First-principles data

alpha-quartz SiO$_{2}$, Zn$_{Si}$ defect, charge -1, spin 1/2, about C2 symmetry, nucleus: Si with 4 O at 1.60 to 1.61 Å, 4.1 Å from the atom with the most spin, mean of 2 alike
functional: DFT-HSE06
remark: the isotropic part lacks core polarization
isotropic part of the ²⁹Si hyperfine tensor: -0.79 MHz
silicon-29 dipolar hyperfine coupling constant (A∥ − A$_{iso}$)/2: -0.24 MHz

Al$_{3}$Ru$_{2}$ (I4/mmm, No. 139), neutral Va$_{Ru}$ defect, μ_Ru taken from the elemental phase
functional: PBEsol on rescaled r2SCAN geometries
remark: not checked against measurements
E$_{f}$: 2.42 eV

W (Im$\bar{3}$m, No. 229), Rh_W at the unstable stacking fault along the 1/2[11$\bar{1}$] slip path on (112)
functional: DFT-r2SCAN
Bader charge of Rh at the site nearest the fault plane: -0.88 e
d$_{min}$(Rh–X) at the site nearest the fault plane, X = any neighboring atom: 2.648 Å
Q$_{Bader}$(Rh), far from the fault: -0.85 e
distance between Rh and its closest neighboring atom, far from the fault: 2.765 Å
defect relaxation volume away from the fault, in the bulk-like region: -1.6 Å^3

NH$_{3}$(ads) → NH$_{2}$(ads) + H(ads) on NiSi(111) with mixed Ni/Si termination
functional: harmonic transition-state theory on rev-vdW-DF2
remark: this method missed its lab check on barriers
log10(k$_{1}$/s⁻¹), forward step, T = 200 °C: 6.5
log10(k$_{1}$/s⁻¹), forward step, T = 300 °C: 7.5
log10(k$_{1}$/s⁻¹), forward step, T = 400 °C: 8.3
log10 of the reverse rate constant in s⁻¹ at 300 °C, per site at unit coverages: 1.8
common logarithm of the reaction probability per molecule striking the surface from the gas at 300 °C: 0.0

hydroxylated m-HfO$_{2}$($\bar{1}$11) slab with 2.3 singly coordinated and 2.3 bridge-bonded OH groups per nm² of surface, C atom (in C9H21HfO3; bonded to H, O and 2 C; one of 3 alike) of the adsorbed product of the step O-H* + Hf(OiPr)4 → O-Hf(OiPr)3* + iPrOH, 0.76 nm⁻² coverage
functional: HSE06 ΔSCF on r2SCAN+rVV10 geometries
remark: its lab check passed, but had no case like this; the product may have lower forms
C 1s core-electron binding energy (CEBE) from the adsorbate-free substrate's vacuum level on a scale anchored to one measured line: 291.89 eV

the reaction Ta(NH)* → TaN* + H* on N-terminated ε-TaN(10-11)
functional: harmonic transition-state theory on optB88-vdW//rev-vdW-DF2
remark: the same calculation in rev-vdW-DF2 missed its lab check on barriers
log10(k$_{1}$/s⁻¹), forward step, T = 200 °C: 3.8
log10(k$_{1}$/s⁻¹), forward step, T = 300 °C: 5.4
log10(k$_{1}$/s⁻¹), forward step, T = 400 °C: 6.5
log10 of the reverse rate constant in s⁻¹ at 300 °C, per site at unit coverages: -2.3

polar orthorhombic HfO$_{2}$ with Te substituting for 3.12% of the cations, zero external stress, single Hf$_{31}$TeO$_{64}$ SQS cell, concerted ferroelectric switching by O migration across the cation layers via Pbcm
functional: DFT (LDA)
remark: not checked against measurements
ferroelectric switching barrier: 170.7 meV per formula unit
energy offset of the reversed-polarization state from the starting state, without dopant migration: 0.0 meV per formula unit
P$_{s}$ = ΔP/2 along the c axis: 69.0 μC/cm2

3C-SiC (F-43m) with Al on 0.926% of the C sites (4.5×10²⁰ cm⁻³), periodic array of neutral dopants, at the undoped r2SCAN lattice, no spin-orbit coupling
functional: DFT-r2SCAN
remark: not checked against measurements
computed doping-induced band gap change between the host-like band edges: 0.078 eV

a-InGaZnO$_{4}$ at a low density of 5.53 g/cm³, O atom (neighbours Ga at 1.85 Å (which has 4 O), Ga at 1.87 Å (4 O), Zn at 2.02 Å (4 O)), sample 2, generated by quenching, no defect introduced, smeared by 1 eV, energy axis anchored to the peak position measured for ZnO
functional: LAK with a full core hole on r2SCAN geometries
remark: not checked against measurements; a learned potential made the glass
σ$_{peak}$ (O K-edge absorption, 1st of 2 peaks): 1.19 Mb
σ$_{peak}$ (O K-edge, 2nd of 2 peaks): 0.41 Mb

otherwise H-terminated Si(001)-(2×1) with rebonded SB steps, reaction H2O(g) → OH* + H* (dissociative adsorption) at the two atoms of the upper terrace's last dimer (bare Si and bare Si), 4.73 nm² surface cell
functional: RPBE//r2SCAN+rVV10
remark: r2SCAN+rVV10 missed its lab check on barriers
activation barrier relative to the adsorbed state: 0.21 eV
transition state energy with respect to the isolated reactants: -0.11 eV
activation energy of the reverse reaction: 2.11 eV

SiCl on Si-terminated t-MoSi$_{2}$(112), surface cell area 1.24 nm²
functional: r2SCAN+rVV10//rev-vdW-DF2
remark: not checked against measurements; the surface itself rearranges; may be far too high, as forms that rebuild the surface were set aside
average formation energy per adsorbate at a coverage of 4.8 nm⁻², relative to gas-phase SiH$_{4}$, HCl and H$_{2}$: -1.22 eV
average formation energy per adsorbate at a coverage of 6.5 nm⁻², relative to gas-phase SiH$_{4}$, HCl and H$_{2}$: -1.19 eV

gas-phase dissociation RuMe3⁻ → RuMe2 + CH3⁻
functional: ωB97M-V//ωB97X-D3(BJ)
remark: not checked against measurements
dissociation energy D_0: 3.23 eV

isolated neutral Rh–Tl diatomic system, lowest potential curve found, separated-atom asymptote set to zero
functional: scalar-relativistic LDA
remark: not checked against measurements
interaction energy ΔE$_{int}$ at 0.4 Å: 8132.1 eV
interaction energy ΔE$_{int}$ at 0.45 Å: 5668.6 eV
interaction energy ΔE$_{int}$ at 0.5 Å: 4070.8 eV
interaction energy ΔE$_{int}$ at 0.6 Å: 2250.8 eV
interaction energy ΔE$_{int}$ at 0.7 Å: 1296.9 eV
interaction energy ΔE$_{int}$ at 0.8 Å: 762.1 eV

the reaction RhCp(CO)2* → Rh(CO)2* + (Cp)* on Rh(111) precovered with 3.8 NH per nm², 1.57 nm² cell
functional: harmonic transition-state theory on RPBE//rev-vdW-DF2
remark: DFT didn't follow the whole path; may be too fast, as any rise to the separated fragments isn't counted
log10(k$_{1}$/s⁻¹), forward step, T = 200 °C: 3.0
log10(k$_{1}$/s⁻¹), forward step, T = 300 °C: 4.7
log10(k$_{1}$/s⁻¹), forward step, T = 400 °C: 5.9
log10 of the reactive sticking coefficient at 300 °C, neglecting site blocking by the layer: -5.7

HfSiO$_{4}$ (I4$_{1}$/amd, No. 141), H$_{i}$ defect, total spin moment of 1 μB in the 0 charge state and 0 μB in the -1 charge state
functional: DD-r2SCAN
remark: one charge is never the lowest (negative U); one vibration describes it poorly; from an extrapolated curve; such barriers missed their lab check, and real ones can be far lower
classical electron capture barrier at charge 0 from the configuration coordinate diagram: 0.24 eV

Ti(N(CH3)2)3Cp adsorbed on N/Ti-terminated TiN(100)
functional: r2SCAN+rVV10//rev-vdW-DF2
remark: the same calculation in rev-vdW-DF2 missed its lab check
ΔE$_{f}$ (reference: Ti(N(CH$_{3}$)$_{2}$)3Cp gas): -1.13 eV
formation energy taking Ti(s), CH$_{4}$(g), NH$_{3}$(g) and H$_{2}$(g) as the reference states: 9.53 eV